DFT results

According to PBEsol, a nanosheet of SnPbNF (biaxial in-plane strain ε = -2.4%) has a strain energy E_s of 8.998 meV/atom and a mean normal membrane stress (tension positive) of -1.462 N/m.
According to PBEsol, a sheet of Sn3MgO4 (+0.75% biaxial strain in its plane) has a strain energy E_s of 0.908 meV/atom and a mean normal membrane stress (tension positive) of 0.606 N/m.
According to PBE, InGaSb2 (space group P3m1) (+2% biaxial strain in the (0001) plane) has a strain energy E_s of 6.977 meV/atom and a mean in-plane normal stress in the tension-positive convention of 1.609 GPa.
According to PBEsol, Pb4SSeTe2 (space group No. 25) (biaxial ε_∥ = +1.6%, (010) plane) has a strain energy E_s of 6.100 meV/atom and a mean in-plane normal stress in the tension-positive convention of 1.886 GPa.
According to PET-MAD-S 1.6+D3(BJ) (machine-learned potential), HfOS (space group No. 198) (+1.5% biaxial (001) strain at constant perpendicular cell length) has a strain energy E_s of 7.530 meV/atom and a mean in-plane normal stress in the tension-positive convention of 5.142 GPa.
According to rev-vdW-DF2, Si7C (space group P3m1) (+0.8% uniaxial strain along [11-20]) (remark: doubtful: it includes the strain energy of another functional's geometry) has a strain energy E_s of 0.568 meV/atom.
At the PBE level, Cu2CsBr3 (space group No. 63) (biaxial ε_∥ = -3.6%, (001) plane) shows a strain energy E_s of 3.178 meV/atom and a mean in-plane normal stress in the tension-positive convention of -0.415 GPa.
According to PET-OMAD-S (machine-learned potential), InBP2 (space group No. 115) (biaxial ε_∥ = +4.5%, (001) plane) has a strain energy E_s of 30.51 meV/atom and a mean in-plane normal stress in the tension-positive convention of 6.009 GPa.
At the GFN1-xTB (tight binding) level, Co3PdSi4 (space group R3) (+1.5% uniaxial strain along [0001], other dimensions held) shows a strain energy E_s of 1.851 meV/atom and a uniaxial stress (tension positive) of 2.945 GPa.
At the SevenNet-l3i5+D3(BJ) (machine-learned potential) level, MoWS2Se2 (space group No. 156) (biaxial ε_∥ = +2.4%, (0001) plane) shows a strain energy E_s of 14.74 meV/atom and a mean in-plane normal stress in the tension-positive convention of 5.055 GPa.
At the CHGNet 0.3.0 (machine-learned potential) level, Ag5LaBa2S6 (space group No. 12) (+2.4% biaxial (001) strain at constant perpendicular cell length) shows a strain energy E_s of 6.936 meV/atom and a mean in-plane normal stress in the tension-positive convention of 1.791 GPa.
According to rVV10, PdSeS (space group No. 14) (ε_[001] = -0.5%, uniaxial) has a strain energy E_s of 0.044 meV/atom and a uniaxial stress (tension positive) of -0.085 GPa.
At the PBEsol level, In2SbBi (space group No. 11) (biaxial ε_∥ = +1.6%, (001) plane) (remark: doubtful) shows a strain energy E_s of 2.476 meV/atom.
According to rigid-ion Morse (force field), ZnMgO2 (space group No. 46) (ε_[010] = +1.5%, uniaxial) has a strain energy E_s of 0.671 meV/atom and a uniaxial stress (tension positive) of 1.192 GPa.
According to PET-OMat-S (machine-learned potential), TiHfC2 (space group No. 166) (biaxial ε_∥ = -1.5%, (0001) plane) has a strain energy E_s of 7.905 meV/atom and a mean in-plane normal stress in the tension-positive convention of -7.624 GPa.
At the vdW-DF-C09 level, MgSnO2 (space group No. 74) (biaxial ε_∥ = +3%, (001) plane) shows a strain energy E_s of 17.27 meV/atom and a mean in-plane normal stress in the tension-positive convention of 5.597 GPa.
At the PBE level, HfSiC2 (space group No. 160) (+2.25% biaxial (0001) strain at constant perpendicular cell length) shows a strain energy E_s of 14.75 meV/atom and a mean in-plane normal stress in the tension-positive convention of 7.569 GPa.
According to RPBE, Au4In7Bi (space group Amm2) (+1.6% biaxial strain in the (100) plane) (remark: doubtful) has a strain energy E_s of 3.125 meV/atom.
At the PET-OMat-S (machine-learned potential) level, CdZnGeSiO6 (space group No. 146) (ε_[0001] = +3%, uniaxial) shows a strain energy E_s of 0.582 meV/atom and a uniaxial stress (tension positive) of -0.344 GPa.
At the PBE level, InB3P4 (space group No. 215) (ε_[111] = +2.4%, uniaxial) shows a strain energy E_s of 5.427 meV/atom and a uniaxial stress (tension positive) of 4.865 GPa.
According to r2SCAN, rock-salt LaAs (space group Fm-3m) (-3% biaxial strain in the (001) plane) has a strain energy E_s of 33.09 meV/atom and a mean in-plane normal stress in the tension-positive convention of -6.380 GPa.
According to GFN1-xTB (tight binding), AlGa4P4As (space group No. 44) (biaxial ε_∥ = -0.8%, (001) plane) has a strain energy E_s of 0.921 meV/atom and a mean in-plane normal stress in the tension-positive convention of -0.835 GPa.
According to PBE, rocksalt SnSb (space group No. 225) (ε_[111] = -1%, uniaxial) has a strain energy E_s of 0.427 meV/atom.
According to MEAM (force field), CoCu (space group P3m1) (+1.5% biaxial strain in the (0001) plane) has a strain energy E_s of 4.644 meV/atom and a mean in-plane normal stress in the tension-positive convention of 4.152 GPa.
According to r²SCAN+rVV10, GaIn3Se3S (space group No. 156) (biaxial ε_∥ = +2.4%, (0001) plane) has a strain energy E_s of 8.958 meV/atom and a mean in-plane normal stress in the tension-positive convention of 2.098 GPa.
At the PET-MAD-S 1.6 (machine-learned potential) level, TiHfSi4 (space group No. 38) (ε_[001] = -1.5%, uniaxial) shows a strain energy E_s of 1.858 meV/atom and a uniaxial stress (tension positive) of -2.678 GPa.
According to PET-OMat-S+D3(BJ) (machine-learned potential), Al4Bi2O9 (space group No. 55) (biaxial ε_∥ = -1.5%, (001) plane) has a strain energy E_s of 4.466 meV/atom and a mean in-plane normal stress in the tension-positive convention of -4.040 GPa.
According to PET-OMat-S (machine-learned potential), AuScO2 (space group P63/mmc) (+3% biaxial strain in the (0001) plane, other dimensions held) has a strain energy E_s of 18.96 meV/atom and a mean in-plane normal stress in the tension-positive convention of 6.762 GPa.
According to PET-OMAD-S (machine-learned potential), Zr3Hf2N5 (space group No. 166) (ε = +2.4% along [1-100], all other strain components zero) has a strain energy E_s of 8.329 meV/atom and a uniaxial stress (tension positive) of 9.238 GPa.
According to rigid-ion Morse (force field), Mg2ZnO3 (space group I4/mmm) (+0.8% uniaxial strain along [100]) has a strain energy E_s of 0.495 meV/atom and a uniaxial stress (tension positive) of 2.087 GPa.
According to PBE, GeSi3O8 (space group P3) (-1% biaxial strain in the (10-10) plane) (remark: doubtful) has a strain energy E_s of 1.757 meV/atom.
According to GFN1-xTB (tight binding), Pb5SSe4 (space group No. 71) (ε_[001] = +2.4%, uniaxial) has a strain energy E_s of 2.849 meV/atom and a uniaxial stress (tension positive) of 1.562 GPa.